crystal; symmetry; case; method; result
InNi4Gd; F-43m, no. 216; face: (1 0 0); DFT (r2SCAN); surface energy of the lowest termination of (100) 1.24 J/m²
TiMnSr2O6; Fm-3m, no. 225; face: (1 0 0); DFT (r2SCAN); surface energy of the lowest termination of (100) 0.87 J/m²
A15 AlNb3; Pm-3n, no. 223; face: (1 0 0); DFT (r2SCAN); surface energy of the lowest termination of (100) 2.10 J/m²
Zr5N3; C2/c, no. 15; face: (1 0 0); DFT (r2SCAN); surface energy of the lowest termination of (100) 2.15 J/m²
Zr4Pt2N; Fd-3m; face: (1 0 0); DFT (r2SCAN); "surface energy of the lowest termination of (100) 2.02 J/m²; work function of the lowest termination of (100) 3.56 eV"